DFT results

amorphous SiO2 with 4.1 OH per nm², reaction O-H* + Ru(dmbd)(CO)3 → O-Ru(CO)3(dmbd·H)* (Ru(dmbd)(CO)3 = tricarbonyl(2,3-dimethylbutadiene)ruthenium) at a full inhibitor layer of bis(dimethylamino)dimethylsilane (bound by SiMe2(NMe2)2 + H* → SiC4H12N* + C2H7N; 2.1 per nm²), less one molecule per cell,, 1.45 nm² cell, gas at 10 Pa by transition-state theory on r2SCAN+rVV10 (remark: not checked against measurements; one patch of a glass that a learned potential made; the reference layer relaxed to a lower form; the slab has a lower form; with estimated vibrations) -> log10 of the net rate per site in s⁻¹, ignoring competing reactions (150 °C) -21.5, log10 of the net rate per site in s⁻¹, ignoring competing reactions (250 °C) -18.1, log10 of the net rate per site in s⁻¹, ignoring competing reactions (350 °C) -15.8